DFT results

With rev-vdW-DF2, we obtain for boron-assisted abstraction MoOCl$_{4}$* + B* → MoOCl$_{3}$* + BCl* on Mo(110) precovered with 23.2 B per nm² (surface cell area 1.12 nm²) (remark: this method missed its lab check on clean surfaces' barriers; the barrier may be too high, as the path starts above the reactants' lowest state; the clean surface was searched harder than the layer; DFT didn't follow the whole path; it binds differently on the clean surface) an energy of the transition state less that on the clean surface, both relative to the gas of 3.47 eV. Calculations on the reaction Al(CH3)3* → Al(CH3)2* + CH3* on Al-terminated θ-CuAl2(001) precovered with 2.2 hfac per nm² (1.83 nm² cell, hfac: hexafluoroacetylacetonate) with rev-vdW-DF2 (remark: this method missed its lab check on clean surfaces' barriers; the surface itself rearranges; counts from the reactant's rearranged layer; the search may have missed a lower arrangement of the layer; it binds differently on the clean surface; the clean surface's cell may differ in width) yield an energy of the transition state less that on the clean surface, both relative to the gas of 0.78 eV. With RPBE//rev-vdW-DF2, we obtain for the reaction Ru(EtCp)2* → Ru(EtCp)* + (EtCp)* on Ru(0001) precovered with 0.6 (EtCp) per nm² (1.59 nm² cell) (remark: the clean surface's value is doubtful; DFT didn't follow the whole path) an energy of the transition state less that on the clean surface, both relative to the gas of 0.00 eV. With optB88-vdW//rev-vdW-DF2, we obtain for the reaction Ni(tmeda)Cl2* → Ni(CH3N(CH2)CH2CH2N(CH3)CH3)Cl2* + H* on Al/Ni-terminated NiAl(110) precovered with 12.2 Al per nm² (1.64 nm² cell, tmeda: tetramethylethylenediamine) (remark: the same calculation in rev-vdW-DF2 missed its lab check on clean surfaces' barriers; only an estimate, as no saddle converged; it binds differently on the clean surface) an energy of the transition state less that on the clean surface, both relative to the gas of -1.06 eV. With r²SCAN+rVV10//rev-vdW-DF2, we obtain for the decomposition of H$_{2}$O* to OH* + H* over silicon-terminated tetragonal MoSi$_{2}$(112) with preadsorbed oxygen (12.1 atoms/nm²) (surface cell area 1.24 nm²) (remark: the same calculation in rev-vdW-DF2 missed its lab check on clean surfaces' barriers; the layer has a lower arrangement that the search missed; the surface itself rearranges; may include a further rebuilding of the surface) an energy of the transition state less that on the clean surface, both relative to the gas of -0.67 eV. Calculations on the surface reaction Rh(CH$_{2}$CHCH$_{2}$)(ads) → Rh(ads) + CH$_{2}$CHCH$_{2}$(ads) on Rh(111) (O precoverage 11.9 nm⁻²) (surface cell area 1.01 nm²) with r²SCAN+rVV10//rev-vdW-DF2 (remark: the same calculation in rev-vdW-DF2 missed its lab check on clean surfaces' barriers; the barrier may be too high, as the path starts above the reactants' lowest state; the layer rearranges into a higher form than its reference, and a lower one may exist; the slab's lower magnetic state isn't used) yield an energy of the transition state less that on the clean surface, both relative to the gas of 2.39 eV.